Simulation summary

Crystal & Symmetry & System & Method & Result \\
\hline
Al$_{2}$SiSe & I$\bar{4}$2d & (110) facet, 8.0 Å film & HSE06 & electron affinity χ 4.1 eV \\
tetragonal FeSi$_{2}$ & - & $\mathrm{Ru_{Fe}}$ center, 1 in 8 & MACE-MPA-0 (machine-learned potential) & substitutional energy 0.1 eV \\